Calculated properties

(2×2) phase of fcc-site O on Ir(111) at 1/4 ML coverage, C atom (in C5H4N; bonded to H, N and C) of reacted pyridine (split into C5H4N (on Ir and O) and H (on Ir)), adsorbate coverage of 0.98 per nm²; PBEsol ΔSCF on r2SCAN+rVV10 geometries (remark: not checked against measurements; other products may be lower); core-level C 1s binding-energy shift (relative to C bonded to H, N and C in gaseous pyridine, after adding the adsorbate-free surface's work function) -0.99 eV